With DFT (r2SCAN), we obtain for a neutral indium vacancy in BaAg<sub>3</sub>In<sub>4</sub> [P4/mmm] (32-atom cell, from the pure elements) a formation energy of 1.13 eV.
With DFT (r2SCAN), we obtain for nickel at the copper position (8-fold site) in Ca<sub>2</sub>MgCu<sub>3</sub>Sn<sub>4</sub> [C222] (1 in 9) a mean density of states in a window of roughly ±0.4 eV centred on E<sub>F</sub> of 0.360 states/eV per atom.